Calculated properties

Q: What does r²SCAN+rVV10 give for melt-quenched amorphous indium zinc oxide (Zn/(In+Zn) = 0.31) (remark: a learned potential made the glass)?
A: The mass density ρ_m is 6.632 g/cm^3, the Young's modulus is 108.460 GPa, the average cation coordination number is 5.261, the avg. bond length is 2.122 Å and the formation energy per atom is -1.709 eV per atom.

Task: estimate the r²SCAN+rVV10 result for melt-quenched amorphous Si0.76Na0.24Ox (remark: a learned potential made the glass).
Answer: mass density ρ_m 2.319 g/cm^3, Young's modulus 59.879 GPa, average cation coordination number 4.251, avg. bond length 1.850 Å and formation energy per atom -2.872 eV per atom

Q: What does r²SCAN give for a-Ni0.78P0.14W0.08 (remark: a learned potential made the glass)?
A: The dens. is 9.67 g/cm^3.

Q: What does r²SCAN give for amorphous Co70B16W14 (remark: a learned potential made the glass)?
A: The dens. is 10.7 g/cm^3.

Q: What does a learned potential give for melt-quenched amorphous Se0.65As0.21Ga0.14?
A: The ρ_mass is 4.393 g/cm^3, the total atom concentration is 34.432 atoms/nm³ and the mean coordination number ⟨r⟩ is 2.570.

Q: What does r²SCAN+rVV10 give for melt-quenched amorphous TaNbOx (Ta:Nb = 79:21) (remark: a learned potential made the glass)?
A: The mass density ρ_m is 6.627 g/cm^3, the Young's modulus is 89.496 GPa, the average cation coordination number is 5.560, the avg. bond length is 1.951 Å and the formation energy per atom is -2.991 eV per atom.

Task: estimate the r²SCAN result for a-Fe0.45Co0.28B0.15Zr0.12 (remark: a learned potential made the glass).
Answer: dens. 7.57 g/cm^3

Task: estimate the a learned potential result for melt-quenched amorphous Si0.71Sc0.2La0.09O1.86.
Answer: ρ_mass 2.858 g/cm^3, total atom concentration 69.127 atoms/nm³ and average cation coordination number 4.550

Task: estimate the r²SCAN+rVV10 result for melt-quenched amorphous Se0.77In0.15Te0.08 (remark: a learned potential made the glass).
Answer: mass density ρ_m 4.872 g/cm^3, Young's modulus 18.667 GPa, mean coordination 2.640, avg. bond length 2.566 Å and formation energy per atom -0.139 eV per atom

Task: estimate the r²SCAN+rVV10 result for melt-quenched amorphous indium-germanium-tellurium (20 at.% In, 50 at.% Ge and 30 at.% Te) (remark: a learned potential made the glass).
Answer: dens. 5.75 g/cm^3

Q: What does r²SCAN+rVV10 give for melt-quenched amorphous tin indium gallium oxide (In/(Sn+In+Ga) = 0.26, Ga/(Sn+In+Ga) = 0.14) (remark: a learned potential made the glass)?
A: The mass density ρ_m is 6.559 g/cm^3, the Young's modulus is 118.903 GPa, the average cation coordination number is 5.676, the avg. bond length is 2.074 Å and the formation energy per atom is -1.795 eV per atom.

Task: estimate the r²SCAN result for a-Zr0.6B0.26Ta0.14 (remark: a learned potential made the glass).
Answer: dens. 7.60 g/cm^3

Q: What does a learned potential give for melt-quenched amorphous Se0.61Ge0.16Sb0.12Ga0.11?
A: The ρ_mass is 4.652 g/cm^3, the total atom concentration is 34.133 atoms/nm³ and the mean coordination number ⟨r⟩ is 2.832.

Q: What does a learned potential give for melt-quenched amorphous Se0.77Ge0.13Si0.1?
A: The ρ_mass is 3.696 g/cm^3, the total atom concentration is 30.470 atoms/nm³ and the mean coordination number ⟨r⟩ is 2.462.

Q: What does r²SCAN+rVV10 give for melt-quenched amorphous Ge0.36As0.28Te0.26S0.1 (remark: a learned potential made the glass)?
A: The mass density ρ_m is 4.989 g/cm^3, the Young's modulus is 32.564 GPa, the mean coordination is 3.007, the avg. bond length is 2.535 Å and the formation energy per atom is 0.038 eV per atom.

Task: estimate the r²SCAN+rVV10 result for melt-quenched amorphous Hf0.53Ta0.31Si0.16O2.16 (remark: a learned potential made the glass).
Answer: mass density ρ_m 7.768 g/cm^3, Young's modulus 120.541 GPa, average cation coordination number 5.792, avg. bond length 2.014 Å and formation energy per atom -3.356 eV per atom

Task: estimate the r²SCAN+rVV10 result for melt-quenched amorphous silicon calcium oxynitride (Si0.66Ca0.34O1.087N0.382) (remark: a learned potential made the glass).
Answer: dens. 2.83 g/cm^3

Q: What does r²SCAN+rVV10 give for amorphous Si21Ag15Te56Se8 (remark: a learned potential made the glass)?
A: The dens. is 5.42 g/cm^3.

Task: estimate the r²SCAN+rVV10 result for melt-quenched amorphous La0.47Hf0.3Al0.23O1.65 (remark: a learned potential made the glass).
Answer: mass density ρ_m 6.654 g/cm^3, Young's modulus 99.899 GPa, average cation coordination number 6.166, avg. bond length 2.266 Å and formation energy per atom -3.649 eV per atom

Task: estimate the r²SCAN+rVV10 result for melt-quenched amorphous Si0.54Al0.28Ge0.18O1.86 (remark: a learned potential made the glass).
Answer: mass density ρ_m 2.688 g/cm^3, Young's modulus 70.642 GPa, average cation coordination number 4.052, avg. bond length 1.685 Å and formation energy per atom -2.761 eV per atom

Task: estimate the r²SCAN result for a-Fe0.83P0.1C0.07 (remark: a learned potential made the glass).
Answer: mass density ρ_m 7.259 g/cm^3, mean coordination 12.07, avg. bond length 2.539 Å and formation energy per atom 0.049 eV per atom

Task: estimate the r²SCAN+rVV10 result for melt-quenched amorphous Se0.61Ge0.25Sb0.09Te0.05 (remark: a learned potential made the glass).
Answer: dens. 4.52 g/cm^3

Q: What does r²SCAN+rVV10 give for melt-quenched amorphous Si0.71P0.18Y0.11O2.03 (remark: a learned potential made the glass)?
A: The dens. is 2.62 g/cm^3.

Q: What does r²SCAN give for melt-quenched amorphous Mo0.54B0.4P0.06 (remark: a learned potential made the glass)?
A: The dens. is 8.18 g/cm^3.